Computed values

Within HSE, GaAlAg<sub>2</sub>O<sub>4</sub> (space group R-3m, No. 166) is found to have a bulk modulus K of 163 GPa. Within HSE, NbVSr<sub>2</sub>O<sub>6</sub> (space group C2/m, No. 12) (AFM stacking of FM (001) layers) (remark: doubtful) is found to have a computed band gap of 1.09 eV. Sn<sub>2</sub>SrRb<sub>2</sub>S<sub>4</sub> (space group C2/m, No. 12) (+2% biaxial strain parallel to (001), zero out-of-plane strain) was studied in evGW@r²SCAN, where its computed band gap equals 2.09 eV. Within SevenNet-l3i5 (machine-learned potential), NaAlSiTe4 (space group I-4) is found to have a C<sub>44</sub> of 5.62 GPa, a VRH Poisson's ratio of 0.381, a longitudinal wave velocity of the polycrystalline aggregate of 2.411 km s⁻¹, a transverse wave speed c<sub>T</sub> in a polycrystalline solid of 1.058 km s⁻¹ and a Debye temperature (elastic) of 108.2 K. Sb3Ga3N5As (space group P3m1) (at 2 GPa) was studied in LDA, where its electronic density of states near the Fermi level (within about 0.4 eV) equals 0.225 states/eV per atom. W<sub>2</sub>CrTa<sub>3</sub>C<sub>3</sub> (space group P3m1, No. 156) was studied in MACE-MPA-0 (machine-learned potential), where its C<sub>44</sub> equals 95.94 GPa, its VRH Poisson's ratio equals 0.319, its longitudinal wave velocity of the polycrystalline aggregate equals 5.535 km s⁻¹, its transverse wave speed c<sub>T</sub> in a polycrystalline solid equals 2.855 km s⁻¹ and its Debye temperature (elastic) equals 407.4 K. Within HSE, PbMg<sub>3</sub>Se<sub>2</sub>Te<sub>2</sub> (space group Fmm2, No. 42) is found to have a CBM effective mass of 0.53 m_e. Within HSE, CuCoP (space group F-43m, No. 216) (cell parameters taken from CoCuAs) is found to have an electronic density of states near the Fermi level (within about 0.2 eV) of 0.355 states/eV per atom, a spin polarization P close to the Fermi level of -8.78 % and a maximum spin magnetic moment on a single atom of 1.867 Bohr magnetons. ScS<sub>4</sub> (space group P4/mcc, No. 124) was studied in WC, where its computed band gap equals 0.00 eV. CoFeMn<sub>3</sub>Ge<sub>3</sub> (space group P6<sub>3</sub>22, No. 182) was studied in MS-B86bl, where its net spin moment equals 1.51 μB/atom. Within GGA-PBEsol, CoPd4Ni2Ag (space group P4mm) (on the lattice of CoPd4Ni2Cu) is found to have a net spin moment of 0.57 μB/atom. PtMnSe<sub>4</sub> (space group C2/m, No. 12) was studied in LAK, where its net spin moment equals 0.51 μB/atom. Within GGA-PBEsol, NbCsO<sub>3</sub> (space group P4mm, No. 99) is found to have a static k value of 29.6. Al<sub>2</sub>CoPt<sub>2</sub> (space group I4/mmm, No. 139) was studied in r²SCAN, where its volumetric mass density equals 11.72 g cm⁻³, its average nearest-neighbor distance ⟨d<sub>NN</sub>⟩ equals 2.526 Å, its unit cell dimension a equals 3.300 Å, its c equals 13.09 Å and its mean Pt-site bond distance (CN = 14) equals 2.848 Å. BaK2GeSSe3 (space group P1) was studied in r²SCANh, where its computed lowest direct band-gap energy E<sub>dir</sub> equals 3.027 eV. Within MACE-MPA-0 (machine-learned potential), Cu<sub>5</sub>NiIr<sub>4</sub> (space group P3m1, No. 156) is found to have a C<sub>44</sub> of 62.58 GPa, a VRH Poisson's ratio of 0.327, a longitudinal wave velocity of the polycrystalline aggregate of 4.773 km s⁻¹, a transverse wave speed c<sub>T</sub> in a polycrystalline solid of 2.421 km s⁻¹ and a Debye temperature (elastic) of 342.6 K. Within GGA-PBEsol, Ca3MgZn2N2As2 (space group Pm) is found to have a photon energy at which the absorption coefficient reaches 10 μm⁻¹ of 2.050 eV, a R at 589 nm of 38.25 %, a n(589 nm) of 4.162, an absorption index k at 589 nm of 0.560, a n(193 nm) of 1.486 and an absorption index k at 193 nm of 1.902. Sn<sub>2</sub>Si<sub>4</sub>C<sub>5</sub>Ge (space group Pmm2, No. 25) was studied in PET-OMat-S (machine-learned potential), where its Debye temperature (elastic) equals 558.8 K. Within GGA-PBEsol, ZnSiO<sub>3</sub> (space group R32, No. 155) (under biaxial strain of -1% in the (0001) plane) (remark: doubtful) is found to have a directionally averaged hole effective mass (harmonic mean) of 1.266 m_e. Sn<sub>2</sub>ZrLa<sub>2</sub> (space group Immm, No. 71) was studied in OFR2, where its electronic density of states near the Fermi level (within about 0.2 eV) equals 0.977 states/eV per atom. Within r²SCAN+D3(BJ), C<sub>31</sub>H<sub>19</sub>N<sub>3</sub> (space group Cc, No. 9) (under biaxial strain of -1.5% in the (001) plane) is found to have a computed lowest direct band-gap energy E<sub>dir</sub> of 2.534 eV. CdZn<sub>3</sub>Mg<sub>4</sub>Se<sub>8</sub> (space group C2, No. 5) (uniaxial [001] strain of +1.5%) was studied in GGA-PBEsol, where its atomic volume equals 25.1 A^3/atom. Ge₂NbV (space group P6̄m2, No. 187) (at 5 GPa) was studied in PBEsol+SOC, where its net spin moment equals 0.39 μB/atom. Within r²SCAN, SnCoNa<sub>2</sub>Se<sub>4</sub> (space group I-4, No. 82) (remark: doubtful: it includes the strain energy of another functional's geometry) is found to have an E<sub>form</sub> of -0.77 eV per atom. Within GGA-PBEsol, Li<sub>5</sub>HCl<sub>4</sub> (space group I4/mmm, No. 139) (uniaxial [110] strain of -1%) is found to have a strain energy of 0.324 meV atom⁻¹ and a uniaxial tensile stress (negative in compression) of -0.574 GPa. Measurements on unstrained GeO2 (rutile, P42/mnm) find a band gap of 4.68 eV. Within GGA-PBEsol, GeO<sub>2</sub> (space group C2/m, No. 12) (uniaxial [001] strain of -0.5%) is found to have a computed lowest direct band-gap energy E<sub>dir</sub> of 3.539 eV. C<sub>6</sub>H<sub>6</sub>N<sub>2</sub>O<sub>4</sub>Se (space group Cc, No. 9) was studied in HSE06+D3, where its mean Se-site bond distance (CN = 4) equals 1.729 Å. Ni<sub>3</sub>BaSi (space group P4/nmm, No. 129) was studied in r²SCAN, where its atomic volume equals 17.0 A^3/atom. C<sub>7</sub>H<sub>7</sub>IN<sub>2</sub>Te (space group P-1, No. 2) (under 2 GPa) was studied in r²SCAN+D3(BJ), where its atomic volume equals 11.9 A^3/atom. CsGeSbI<sub>6</sub> (space group P-31c, No. 163) was studied in GW (G₀W₀@PBE), where its computed band gap equals 3.55 eV. Within N12, ZnMg<sub>4</sub>S<sub>4</sub>Se (space group P1, No. 1) is found to have a directionally averaged hole effective mass (harmonic mean) of 0.674 m_e. Be<sub>4</sub>HgSSe<sub>4</sub> (space group R3m, No. 160) was studied in PET-OMat-S (machine-learned potential), where its atomic volume equals 18.9 A^3/atom.